Calculated properties

Formula, Symmetry, Functional, Conduction-band effective mass [mₑ]
Ba1 Bi1 F1 Se2, P4/nmm, WC, 0.14
TlPbBr3, Pnma, r2SCAN, 0.42